[r2SCAN molecular dynamics] fluorinated bixbyite In2O3(111), with 10.1 F per nm², recoil ejection of F from the surface, outward normal impulse on the fluorine atom, bound to the surface via 2 indium neighbors and recessed 0.39 Å from the highest atom, recoil energy 5.52 eV, one trajectory in a 1.78 nm² cell at 0 K: force pulling the F atom back toward the surface at 7.39 fs = 2.58 eV/Å, force pulling the F atom back toward the surface at 15.84 fs = 2.56 eV/Å, force pulling the F atom back toward the surface at 24.3 fs = 1.99 eV/Å, force pulling the F atom back toward the surface at 36.74 fs = 1.09 eV/Å, force pulling the F atom back toward the surface at 51.71 fs = 0.61 eV/Å, force pulling the F atom back toward the surface at 68.7 fs = 0.24 eV/Å